Calculated properties

| Compound | Symmetry | Functional | Magnetization M [μB per atom] |
|---|---|---|---|
| CsRb2NpCl6 | P2_1/c, no. 14 | r2SCAN+U | 0.40 |
| RbMnPuO6 | P312, no. 149 | r2SCAN+U | 0.44 |